According to HSE06+D3, H5NCl2 (No. 44) (at 2 GPa) has a longest center-to-vertex distance in the H coordination polyhedron of 1.333 Å and a volume change of -9.992 %.